Calculated properties

formula, space group, theory, magnetization M [μB/atom]
TaO2Br, "Cmcm, no. 63", r2SCAN+rVV10, 0.00